First-principles data

Task: estimate the GGA-PBEsol result for a (110) slab of Co4NiPd2Pt3 (space group P4/mmm, no. 123) (5.6 Å film).
Answer: net magnetic moment 1.08 μB/atom

Task: estimate the r²SCAN result for a (100) film of Mo2NiRu (about 8 Å thick ({110} on the underlying tetragonal axes)).
Answer: work function 4.47 eV

Task: estimate the GGA-PBEsol result for GeNbSiTa2Zr (space group Imm2, no. 44).
Answer: volume 17.3 Å³/atom

Task: estimate the PET-OMat-S (machine-learned potential) result for MoRh4 (space group I4/mmm, no. 139).
Answer: elastic constant C44 159.1 GPa, Poisson's ratio (Hill average) 0.269, longitudinal speed of sound in a polycrystal 5.944 km/s, transverse speed of sound in a polycrystal 3.341 km/s and elastic Debye temperature 455.4 K